Computed values

cubic diamond (carbon), Mg-N pair (Mg_C–N_C), charge +1, spin 1, about C3v symmetry, nucleus: C with 3 C at 1.48 to 1.49 Å and 1 Mg at 1.87 Å, with the most spin, mean of 3 alike by r²SCAN on HSE06 geometries (remark: in a test radical the isotropic part was over 25% off the all-electron value) → ¹³C isotropic hyperfine parameter a_iso 36.6 MHz, axial component b of the carbon-13 hyperfine tensor (A∥ = a + 2b) 24.6 MHz
4H-carborundum, Cl-N pair (Cl_C–N_C), 4H polytype, charge -1, spin 1/2, on the hexagonal site of C and the hexagonal site of C, about C1 symmetry, nucleus: C with 4 Si at 1.83 to 1.89 Å, 1.83 Å from the atom with the most spin by DD-PBE0 on HSE06 geometries (remark: rough, as it's sensitive to the k-mesh) → ¹³C isotropic hyperfine parameter a_iso 29.2 MHz, axial component b of the carbon-13 hyperfine tensor (A∥ = a + 2b) 2.00 MHz